First-principles data

crystal, case, functional, remark, ΔE_seg vs. mid-slab site (< 0 if segregation is favored) [eV per Al]
free-standing (1̄11) slab of monoclinic (P21/c) ZrO₂ with 6 cation layers, "adsorbate-free, 2 Al substituted for Zr and 1 O removed per 44 Å² cell, Al one cation layer below the outermost", one-shot HSE06 on r2SCAN+rVV10 orbitals and geometries, the same calculation in r2SCAN+rVV10 missed its lab check; the doped film is only metastable with the dopants in the middle, -0.357
"t-HfO₂ (101) slab in vacuum (P42/nmc, 6 cation layers)", "indexed on a 3.6 × 3.6 × 5.2 Å cell, bare, doped with 1 Al for Hf and 1 interstitial H per 45 Å² cell, dopants in the second cation layer", PBEsol on r2SCAN+rVV10 geometries, the same calculation in r2SCAN+rVV10 missed its lab check; the doped film is only metastable; the doped film is only metastable with the dopants in the middle, -0.396